Calculated properties

Within r2SCAN with spin–orbit coupling, electrons in InAl3N4 (Cm) is found to have a Seebeck coefficient S at T = 300 K and doping concentration 1e+18 cm⁻³ of -320 μV/K, a Seebeck coefficient S at T = 300 K and doping concentration 1e+19 cm⁻³ of -141 μV/K and a Seebeck coefficient S at T = 300 K and doping concentration 1e+20 cm⁻³ of -38 μV/K.
Within r2SCAN with spin–orbit coupling, CB electrons in tantalum oxynitride (#109) is found to have a Seebeck coefficient S at T = 300 K and doping concentration 1e+18 cm⁻³ of -427 μV/K, a Seebeck coefficient S at T = 300 K and doping concentration 1e+19 cm⁻³ of -233 μV/K and a Seebeck coefficient S at T = 300 K and doping concentration 1e+20 cm⁻³ of -79 μV/K.
CB electrons in Hg₂BeTe₃ (#36) was studied in r2SCAN with spin–orbit coupling (remark: The undoped crystal's own electrons and holes change the coefficient by 10 μV/K or more up to 10¹⁸ per cm³ at 900 K, and the second set's often at heavier doping and lower temperature too. Those values hang on the gap, and on giving electrons and holes the same relaxation time. r2SCAN usually makes a gap too narrow. HSE06 gives these bands a gap of 0.93 eV), where its Seebeck coefficient S at T = 300 K and doping concentration 1e+18 cm⁻³ equals -172 μV/K, its Seebeck coefficient S at T = 300 K and doping concentration 1e+19 cm⁻³ equals -60 μV/K and its Seebeck coefficient S at T = 300 K and doping concentration 1e+20 cm⁻³ equals -48 μV/K.
Hole transport in Mg₆Bi₂AsN (#225) was studied in HSE06 with spin–orbit coupling, where its Seebeck coefficient S at T = 300 K and doping concentration 1e+18 cm⁻³ equals 384 μV/K, its Seebeck coefficient S at T = 300 K and doping concentration 1e+19 cm⁻³ equals 197 μV/K, its Seebeck coefficient S at T = 300 K and doping concentration 1e+20 cm⁻³ equals 68 μV/K and its Seebeck coefficient S at T = 300 K and doping concentration 1e+21 cm⁻³ equals 52 μV/K.
Within HSE06 with spin–orbit coupling, hole transport in barite-type cesium perchlorate (remark: The holes are so heavy that they may hop rather than move in bands, which the calculation assumes) is found to have a Seebeck coefficient S at T = 300 K and doping concentration 1e+18 cm⁻³ of 856 μV/K, a Seebeck coefficient S at T = 300 K and doping concentration 1e+19 cm⁻³ of 658 μV/K, a Seebeck coefficient S at T = 300 K and doping concentration 1e+20 cm⁻³ of 460 μV/K and a Seebeck coefficient S at T = 300 K and doping concentration 1e+21 cm⁻³ of 262 μV/K.
Hole transport in calcium magnesium tungstate (#14) was studied in r2SCAN with spin–orbit coupling (remark: The holes are so heavy that they may hop rather than move in bands, which the calculation assumes), where its Seebeck coefficient S at T = 300 K and doping concentration 1e+18 cm⁻³ equals 796 μV/K, its Seebeck coefficient S at T = 300 K and doping concentration 1e+19 cm⁻³ equals 598 μV/K, its Seebeck coefficient S at T = 300 K and doping concentration 1e+20 cm⁻³ equals 401 μV/K and its Seebeck coefficient S at T = 300 K and doping concentration 1e+21 cm⁻³ equals 211 μV/K.
Within HSE06 with spin–orbit coupling, CB electrons in Ba₄InNbO₈ (#65) is found to have a Seebeck coefficient S at T = 300 K and doping concentration 1e+18 cm⁻³ of -526 μV/K, a Seebeck coefficient S at T = 300 K and doping concentration 1e+19 cm⁻³ of -330 μV/K, a Seebeck coefficient S at T = 300 K and doping concentration 1e+20 cm⁻³ of -151 μV/K and a Seebeck coefficient S at T = 300 K and doping concentration 1e+21 cm⁻³ of -65 μV/K.
Hole transport in SrCaZnSb₂ (#36) was studied in r2SCAN with spin–orbit coupling (remark: The undoped crystal's own electrons and holes change the coefficient by 10 μV/K or more up to 10¹⁹ per cm³ at 600 K and up to 10¹⁹ at 900 K, and the second set's often at heavier doping and lower temperature too. Those values, of which some even have their sign reversed, hang on the gap, and on giving electrons and holes the same relaxation time. r2SCAN usually makes a gap too narrow. HSE06 gives these bands a gap of 0.42 eV), where its Seebeck coefficient S at T = 300 K and doping concentration 1e+18 cm⁻³ equals 353 μV/K, its Seebeck coefficient S at T = 300 K and doping concentration 1e+19 cm⁻³ equals 171 μV/K and its Seebeck coefficient S at T = 300 K and doping concentration 1e+20 cm⁻³ equals 66 μV/K.
Holes in NbGa3 (I4/mmm) was studied in r2SCAN with spin–orbit coupling (remark: The undoped crystal's own electrons and holes change the coefficient by 10 μV/K or more up to 10²¹ per cm³ at 300 K, up to 10²¹ at 600 K and up to 10²¹ at 900 K, and the second set's often at heavier doping and lower temperature too. Those values, of which some even have their sign reversed, hang on the overlap, and on giving electrons and holes the same relaxation time. HSE06 gives these bands no gap), where its Seebeck coefficient S at T = 300 K and doping concentration 1e+18 cm⁻³ equals -4 μV/K, its Seebeck coefficient S at T = 300 K and doping concentration 1e+19 cm⁻³ equals -4 μV/K, its Seebeck coefficient S at T = 300 K and doping concentration 1e+20 cm⁻³ equals -3 μV/K and its Seebeck coefficient S at T = 300 K and doping concentration 1e+21 cm⁻³ equals 15 μV/K.
Within HSE06 with spin–orbit coupling, hole transport in Ba₂SrSc₂O₆ (#139) is found to have a Seebeck coefficient S at T = 300 K and doping concentration 1e+18 cm⁻³ of 559 μV/K, a Seebeck coefficient S at T = 300 K and doping concentration 1e+19 cm⁻³ of 360 μV/K, a Seebeck coefficient S at T = 300 K and doping concentration 1e+20 cm⁻³ of 164 μV/K and a Seebeck coefficient S at T = 300 K and doping concentration 1e+21 cm⁻³ of 49 μV/K.
Electrons in Ba2YO3F (P4/nmm) was studied in r2SCAN with spin–orbit coupling, where its Seebeck coefficient S at T = 300 K and doping concentration 1e+18 cm⁻³ equals -472 μV/K, its Seebeck coefficient S at T = 300 K and doping concentration 1e+19 cm⁻³ equals -277 μV/K and its Seebeck coefficient S at T = 300 K and doping concentration 1e+20 cm⁻³ equals -101 μV/K.
Within HSE06 with spin–orbit coupling, electrons in monoclinic Cu2SiS3 (Cc) is found to have a Seebeck coefficient S at T = 300 K and doping concentration 1e+18 cm⁻³ of -350 μV/K, a Seebeck coefficient S at T = 300 K and doping concentration 1e+19 cm⁻³ of -174 μV/K, a Seebeck coefficient S at T = 300 K and doping concentration 1e+20 cm⁻³ of -112 μV/K and a Seebeck coefficient S at T = 300 K and doping concentration 1e+21 cm⁻³ of -73 μV/K.
Within r2SCAN with spin–orbit coupling, hole transport in SZO (#63) is found to have a Seebeck coefficient S at T = 300 K and doping concentration 1e+18 cm⁻³ of 693 μV/K, a Seebeck coefficient S at T = 300 K and doping concentration 1e+19 cm⁻³ of 495 μV/K, a Seebeck coefficient S at T = 300 K and doping concentration 1e+20 cm⁻³ of 301 μV/K and a Seebeck coefficient S at T = 300 K and doping concentration 1e+21 cm⁻³ of 142 μV/K.
Within r2SCAN with spin–orbit coupling, holes in Zr2N2S (P63/mmc) (remark: The undoped crystal's own electrons and holes change the coefficient by 10 μV/K or more up to 10¹⁸ per cm³ at 900 K, and the second set's often at heavier doping and lower temperature too. Those values hang on the gap, and on giving electrons and holes the same relaxation time. r2SCAN usually makes a gap too narrow. HSE06 gives these bands a gap of 1.43 eV) is found to have a Seebeck coefficient S at T = 300 K and doping concentration 1e+18 cm⁻³ of 404 μV/K, a Seebeck coefficient S at T = 300 K and doping concentration 1e+19 cm⁻³ of 213 μV/K and a Seebeck coefficient S at T = 300 K and doping concentration 1e+20 cm⁻³ of 65 μV/K.
Hole transport in ordered CaSe₀.₂₅S₀.₇₅ (#123) was studied in HSE06 with spin–orbit coupling, where its Seebeck coefficient S at T = 300 K and doping concentration 1e+18 cm⁻³ equals 462 μV/K, its Seebeck coefficient S at T = 300 K and doping concentration 1e+19 cm⁻³ equals 272 μV/K, its Seebeck coefficient S at T = 300 K and doping concentration 1e+20 cm⁻³ equals 123 μV/K and its Seebeck coefficient S at T = 300 K and doping concentration 1e+21 cm⁻³ equals 38 μV/K.
Within HSE06 with spin–orbit coupling, hole transport in CsLi₂(OH)₃ (#11) (remark: The holes are so heavy that they may hop rather than move in bands, which the calculation assumes) is found to have a Seebeck coefficient S at T = 300 K and doping concentration 1e+18 cm⁻³ of 755 μV/K, a Seebeck coefficient S at T = 300 K and doping concentration 1e+19 cm⁻³ of 557 μV/K, a Seebeck coefficient S at T = 300 K and doping concentration 1e+20 cm⁻³ of 363 μV/K and a Seebeck coefficient S at T = 300 K and doping concentration 1e+21 cm⁻³ of 188 μV/K.
Within r2SCAN with spin–orbit coupling, hole transport in strontium selenite (#62) is found to have a Seebeck coefficient S at T = 300 K and doping concentration 1e+18 cm⁻³ of 730 μV/K, a Seebeck coefficient S at T = 300 K and doping concentration 1e+19 cm⁻³ of 532 μV/K, a Seebeck coefficient S at T = 300 K and doping concentration 1e+20 cm⁻³ of 334 μV/K and a Seebeck coefficient S at T = 300 K and doping concentration 1e+21 cm⁻³ of 140 μV/K.
Within r2SCAN with spin–orbit coupling, CB electrons in ordered CdSnSb₁.₅As₀.₅ (#5) (remark: The undoped crystal's own electrons and holes change the coefficient by 10 μV/K or more up to 10¹⁸ per cm³ at 300 K, up to 10¹⁸ at 600 K and up to 10¹⁹ at 900 K, and the second set's often at heavier doping and lower temperature too. Those values hang on the gap, and on giving electrons and holes the same relaxation time. r2SCAN usually makes a gap too narrow. HSE06 gives these bands a gap of 0.04 eV) is found to have a Seebeck coefficient S at T = 300 K and doping concentration 1e+18 cm⁻³ of -94 μV/K, a Seebeck coefficient S at T = 300 K and doping concentration 1e+19 cm⁻³ of -67 μV/K and a Seebeck coefficient S at T = 300 K and doping concentration 1e+20 cm⁻³ of -56 μV/K.
Hole transport in BaNiC₂ (#38) was studied in r2SCAN with spin–orbit coupling (remark: The undoped crystal's own electrons and holes change the coefficient by 10 μV/K or more up to 10¹⁸ per cm³ at 300 K, up to 10²⁰ at 600 K and up to 10²⁰ at 900 K, and the second set's often at heavier doping and lower temperature too. Those values, of which some even have their sign reversed, hang on the gap, and on giving electrons and holes the same relaxation time. r2SCAN usually makes a gap too narrow. HSE06 gives these bands a gap of 0.77 eV), where its Seebeck coefficient S at T = 300 K and doping concentration 1e+18 cm⁻³ equals 538 μV/K, its Seebeck coefficient S at T = 300 K and doping concentration 1e+19 cm⁻³ equals 359 μV/K, its Seebeck coefficient S at T = 300 K and doping concentration 1e+20 cm⁻³ equals 180 μV/K and its Seebeck coefficient S at T = 300 K and doping concentration 1e+21 cm⁻³ equals 77 μV/K.
Within r2SCAN with spin–orbit coupling, hole transport in C₁₈H₁₅AgN₄O₄ (#2) (remark: The holes are so heavy that they may hop rather than move in bands, which the calculation assumes) is found to have a Seebeck coefficient S at T = 300 K and doping concentration 1e+18 cm⁻³ of 697 μV/K, a Seebeck coefficient S at T = 300 K and doping concentration 1e+19 cm⁻³ of 499 μV/K, a Seebeck coefficient S at T = 300 K and doping concentration 1e+20 cm⁻³ of 300 μV/K and a Seebeck coefficient S at T = 300 K and doping concentration 1e+21 cm⁻³ of 96 μV/K.
Hole transport in Cd₄SiS₆ (#9) was studied in HSE06 with spin–orbit coupling, where its Seebeck coefficient S at T = 300 K and doping concentration 1e+18 cm⁻³ equals 600 μV/K, its Seebeck coefficient S at T = 300 K and doping concentration 1e+19 cm⁻³ equals 403 μV/K, its Seebeck coefficient S at T = 300 K and doping concentration 1e+20 cm⁻³ equals 219 μV/K and its Seebeck coefficient S at T = 300 K and doping concentration 1e+21 cm⁻³ equals 91 μV/K.
Holes in Ag2ZnSiS4 (Pmn21) was studied in HSE06 with spin–orbit coupling, where its Seebeck coefficient S at T = 300 K and doping concentration 1e+18 cm⁻³ equals 555 μV/K, its Seebeck coefficient S at T = 300 K and doping concentration 1e+19 cm⁻³ equals 358 μV/K, its Seebeck coefficient S at T = 300 K and doping concentration 1e+20 cm⁻³ equals 179 μV/K and its Seebeck coefficient S at T = 300 K and doping concentration 1e+21 cm⁻³ equals 62 μV/K.
Within HSE06 with spin–orbit coupling, hole transport in LaBi₅O₉ (#8) is found to have a Seebeck coefficient S at T = 300 K and doping concentration 1e+18 cm⁻³ of 698 μV/K, a Seebeck coefficient S at T = 300 K and doping concentration 1e+19 cm⁻³ of 499 μV/K, a Seebeck coefficient S at T = 300 K and doping concentration 1e+20 cm⁻³ of 299 μV/K and a Seebeck coefficient S at T = 300 K and doping concentration 1e+21 cm⁻³ of 81 μV/K.
Hole transport in LaIr₄B₄ (#86) was studied in HSE06 with spin–orbit coupling, where its Seebeck coefficient S at T = 300 K and doping concentration 1e+18 cm⁻³ equals 5 μV/K, its Seebeck coefficient S at T = 300 K and doping concentration 1e+19 cm⁻³ equals 5 μV/K, its Seebeck coefficient S at T = 300 K and doping concentration 1e+20 cm⁻³ equals 4 μV/K and its Seebeck coefficient S at T = 300 K and doping concentration 1e+21 cm⁻³ equals -5 μV/K.